Q: What does r2SCAN+rVV10 give for rhombohedral Ni3C(01-12)/orthorhombic BiNbO4(110)?
A: The shortest nearest-neighbour distance across the interface is 1.88 angstrom and the interface dipole is 0.02 eV.

Q: What does r2SCAN+rVV10 give for orthorhombic Cr3C2(001)/tetragonal CdSnAs2(100)?
A: The shortest nearest-neighbour distance across the interface is 2.39 angstrom and the interface dipole is 0.09 eV.

Task: estimate the r2SCAN+rVV10 result for orthorhombic perovskite SrRuO3(100)/cubic GaN(110).
Answer: shortest nearest-neighbour distance across the interface 1.86 angstrom and interface dipole -0.30 eV

Task: estimate the r2SCAN+rVV10 result for Fm-3m LaBi(100) on P63/mmc WS2(0001).
Answer: shortest nearest-neighbour distance across the interface 3.27 angstrom and interface dipole -0.41 eV

Task: estimate the r2SCAN+rVV10 result for CaF2-type NiSi2(110)/monoclinic ZnAs2(100).
Answer: shortest nearest-neighbour distance across the interface 2.33 angstrom and interface dipole 0.42 eV

Q: What does r2SCAN+rVV10 give for tetragonal Hf3Te2(001)/orthorhombic Rh2O3(100)?
A: The shortest nearest-neighbour distance across the interface is 2.62 angstrom and the interface dipole is -0.82 eV.

Task: estimate the r2SCAN+rVV10 result for tetragonal WB(001)/orthorhombic CsS(011).
Answer: shortest nearest-neighbour distance across the interface 3.56 angstrom and interface dipole 1.89 eV

Q: What does r2SCAN+rVV10 give for bcc Cr(100)/trigonal Te(10-10)?
A: The shortest nearest-neighbour distance across the interface is 2.64 angstrom and the interface dipole is -0.69 eV.

Q: What does r2SCAN+rVV10 give for P6/mmm VB2(10-11) on Pbca ZnSb(001)?
A: The shortest nearest-neighbour distance across the interface is 2.08 angstrom and the interface dipole is 0.48 eV.

Q: What does r2SCAN+rVV10 give for Fm-3m Ag(110) on Ia-3 Sc2O3(110)?
A: The shortest nearest-neighbour distance across the interface is 2.40 angstrom and the interface dipole is 1.11 eV.

Task: estimate the r2SCAN+rVV10 result for hexagonal TaB2(10-11)/wurtzite-derived Mg2PN3(100).
Answer: shortest nearest-neighbour distance across the interface 2.33 angstrom and interface dipole 1.67 eV

Q: What does r2SCAN+rVV10 give for P63/mmc Ti2GaN(10-10) on I41/amd ZrSiO4(100)?
A: The shortest nearest-neighbour distance across the interface is 1.97 angstrom and the interface dipole is 0.15 eV.

Task: estimate the r2SCAN+rVV10 result for monoclinic TaSe3(001)/tetragonal Sr2TiO4(110).
Answer: shortest nearest-neighbour distance across the interface 1.93 angstrom and interface dipole 0.93 eV

Task: estimate the r2SCAN+rVV10 result for Fm-3m Ni(110) on F-43m CdSe(110).
Answer: shortest nearest-neighbour distance across the interface 2.39 angstrom and interface dipole -0.18 eV

Q: What does r2SCAN+rVV10 give for cubic ZrC(100)/trigonal La2O3(0001)?
A: The shortest nearest-neighbour distance across the interface is 2.13 angstrom and the interface dipole is 1.09 eV.

Task: estimate the r2SCAN+rVV10 result for L21 Co2MnGe(100)/PbFCl-type LaSF(001).
Answer: shortest nearest-neighbour distance across the interface 2.31 angstrom and interface dipole -0.28 eV

Task: estimate the r2SCAN+rVV10 result for cubic YB6(111)/tetragonal TaAs(001).
Answer: shortest nearest-neighbour distance across the interface 2.18 angstrom and contact potential difference (CPD) -0.12 eV

Q: What does r2SCAN+rVV10 give for tetragonal Ta4N5(001)/hexagonal MnTe(11-20)?
A: The shortest nearest-neighbour distance across the interface is 2.15 angstrom and the interface dipole is -1.65 eV.

Task: estimate the r2SCAN+rVV10 result for hexagonal Pt2B(0001)/corundum-type Mg4Nb2O9(0001).
Answer: shortest nearest-neighbour distance across the interface 2.75 angstrom and interface dipole 1.82 eV

Task: estimate the r2SCAN+rVV10 result for trigonal Ta2C(10-10)/wurtz-stannite AgCd2GaS4(100).
Answer: shortest nearest-neighbour distance across the interface 2.13 angstrom and interface dipole -0.90 eV

Q: What does r2SCAN+rVV10 give for monoclinic MoO2(10-1)/monoclinic HfSe3(001)?
A: The shortest nearest-neighbour distance across the interface is 3.18 angstrom and the interface dipole is 0.67 eV.

Q: What does r2SCAN+rVV10 give for orthorhombic Ni2Si(100)/low-BaSi2O5(100)?
A: The shortest nearest-neighbour distance across the interface is 2.02 angstrom and the interface dipole is 2.70 eV.

Q: What does r2SCAN+rVV10 give for Fd-3m MgCu2(111) on P-3m1 CaMg2As2(0001)?
A: The shortest nearest-neighbour distance across the interface is 2.52 angstrom and the interface dipole is 1.64 eV.

Q: What does r2SCAN+rVV10 give for CuAu-type NbIr(110)/trigonal CaCd2Sb2(0001)?
A: The shortest nearest-neighbour distance across the interface is 2.63 angstrom and the interface dipole is 0.89 eV.

Task: estimate the r2SCAN+rVV10 result for hexagonal In2Se3(10-10)/trigonal GeO2(10-11).
Answer: shortest nearest-neighbour distance across the interface 2.01 angstrom

Task: estimate the r2SCAN+rVV10 result for cubic TmAu(111)/trigonal CaMg2Sb2(10-11).
Answer: shortest nearest-neighbour distance across the interface 2.67 angstrom and interface dipole -0.26 eV

Q: What does r2SCAN+rVV10 give for Fm-3m Rh2P(100) on P63mc BeO(10-10)?
A: The shortest nearest-neighbour distance across the interface is 2.18 angstrom and the interface dipole is 0.92 eV.

Q: What does r2SCAN+rVV10 give for cubic RuAl(110)/orthorhombic MoO3(100)?
A: The shortest nearest-neighbour distance across the interface is 1.81 angstrom and the interface dipole is -1.75 eV.

Task: estimate the r2SCAN+rVV10 result for tetragonal CoGa3(100)/orthorhombic MgTe2O5(110).
Answer: shortest nearest-neighbour distance across the interface 1.88 angstrom and interface dipole -0.31 eV

Q: What does r2SCAN+rVV10 give for rhombohedral Sb(0001)/orthorhombic Pd3S(001)?
A: The shortest nearest-neighbour distance across the interface is 2.57 angstrom and the contact potential difference (CPD) is 0.02 eV.

Q: What does r2SCAN+rVV10 give for cubic ZrRu(111)/orthorhombic InSbS3(001)?
A: The shortest nearest-neighbour distance across the interface is 2.31 angstrom and the interface dipole is -0.98 eV.

Q: What does r2SCAN+rVV10 give for hexagonal Ru(0001)/orthorhombic Sr2PdO3(001)?
A: The shortest nearest-neighbour distance across the interface is 2.28 angstrom and the interface dipole is 2.67 eV.